At the r²SCAN+rVV10 level, Li6ZnO4 (P42/nmc) shows a crystallographic density D<sub>x</sub> of 2.94 g/cm^3, an energy relative to competing phases of -9 meV atom⁻¹ and an atomisation energy per atom of 4.04 eV per atom.
According to r²SCAN, the hafnium germanide HfGe (Cmcm) has an elongation of the equilibrium morphology of 1.01, an ECS flatness of 1.02, a proportion of the equilibrium particle surface occupied by the dominant facet type of 74 %, an average surface energy γ<sub>avg</sub> of the Wulff particle of 1.113 J/m², an E<sub>form</sub> (5 nm NP) of -0.495 eV per atom and a sphericity Ψ of the equilibrium particle shape of 0.86.
At the r²SCAN+rVV10 level, Sc3MgIn (Cmcm) (remark: the magnetic order is undecided) shows a maximum local moment m<sub>max</sub> of 0.39 Bohr magnetons, a magnetisation μ<sub>0M</sub> of 0.08 T and a spin polarization ratio at the Fermi energy (absolute value) of 6 %.
According to B3LYP, NaCu<sub>7</sub>P<sub>8</sub>N<sub>16</sub> (I-4) has a magnetization M of 0.00 Bohr magnetons per atom.
According to r²SCAN+rVV10, against HSE06's band edges, Ta on Te's site in Ga7Te10 (R32) has a donor ionization energy of 0.96 eV, an acceptor ionization energy of 0.62 eV and a deepest defect level measured from the nearest band edge of 0.62 eV.
According to r²SCAN+rVV10, the platinum tin telluride PtSnTe (P2<sub>1</sub>3) has a mean atomic volume of 23.1 Å³/atom.
According to r²SCAN, averaged at 300 K, over all directions, 2H-YCuO2 (P63/mmc) has an average hole effective mass of 3.54 m₀.
According to r²SCAN, the yttrium nickel germanide Y<sub>12</sub>Ni<sub>6</sub>Ge (Im-3) (remark: the magnetic order is undecided) has a magnetization M of 0.08 Bohr magnetons per atom.